First-principles data

- YbPdSn (Pnma): r2SCAN meta-GGA heat of formation -0.89 eV atom⁻¹
- KHg2O2I (#180): r2SCAN+rVV10 conduction-band density-of-states effective mass 0.56 m_0, effective density of states in the conduction band at 300 K 1.1e+19 cm⁻³, energy separation between the two lowest conduction bands 0.55 eV, hole eff. mass 1.5 m_0, density-of-states mass md* for holes 6.1 m_0, effective density of states at the valence band edge at 300 K 3.8e+20 cm⁻³
- K2EuWO4(PO4) (#73): r2SCAN meta-GGA conduction-band density-of-states effective mass 19 m_0, effective density of states in the conduction band at 300 K 2e+21 cm⁻³, E(next same-spin CB) − E(lowest CB) 0.00 eV, absolute energy difference between the majority- and minority-spin conduction band edges 3.81 eV, hole eff. mass 12 m_0, density-of-states mass md* for holes 8.1 m_0
- BaScGa2 (#123): r2SCAN meta-GGA DOS at the Fermi level 0.69 per eV per atom